{"formula": "Pt-Ni-Al compound PtNiAl₂", "case": "slab model of the (110) surface, about 8 Å thick, with Ga for the outermost Al", "xc": "r2SCAN meta-GGA", "remark": "doubtful", "density of states within about 0.2 eV of the Fermi energy [states/eV per atom]": 0.471}
{"formula": "manganese palladium sulfide MnPdS₂", "sg": "No. 166", "xc": "N12", "density of states within about 0.2 eV of the Fermi energy [states/eV per atom]": 0.695, "Fermi velocity averaged over the Fermi surface [10⁵ m/s]": 2.276, "degree of spin polarisation around E_F [%]": -12.34, "largest local spin magnetic moment μ_spin [μ_B]": 2.530}